At the rev-vdW-DF2 level, BuPO3H2 adsorbed on bare Ru(0001) (molecular adsorption, coverage 0.63 nm⁻²) shows a shortest bond from adsorbate O to surface Ru of 2.14 Å.